| Compound | Method | new Ta–H bond length in the first product [Å] | Mayer bond order of the first product's new tantalum–hydrogen bond | Hirshfeld atomic charge of tantalum in product 1 [e] | Interatomic distance R(Si-I) of the newly created bond in the second product [Å] | MBO of the newly formed Si–I bond in product 2 | Si Hirshfeld charge (product 2) [e] |
|---|---|---|---|---|---|---|---|
| homogeneous gas reaction in which TaHI₄ and SiH₄ swap ligands to yield TaH₂I₃ and SiH₃I | ωB97X-D3(BJ) | 1.74 | 0.97 | 0.38 | 2.42 | 1.14 | 0.28 |